Calculations on W on Ga's site in zinc-blende GaAs (space group F-43m) (charge +1, spin 1, about Td symmetry, nucleus: As with 4 Ga at 2.45 to 2.46 Å, 6.18 Å from the atom with the most spin, mean of 12 alike) with r2SCAN on HSE06 geometries (remark: the isotropic part lacks core polarization; in a test radical the isotropic part was over 25% off the all-electron value) yield an isotropic ⁷⁵As hyperfine coupling a of 3.38 MHz and an axial ⁷⁵As hyperfine coupling b (A∥ = a + 2b) of 0.48 MHz.